First-principles data

## Ir1 N1 Ti3 [#221]
PET-OMat-S (machine-learned potential) results
volume: 13.6 Å³ per atom

## Cu4 Pt3 [#160], at 6 GPa
DFT-PBEsol results
density of states within about 0.2 eV of the Fermi level: 0.484 states/eV per atom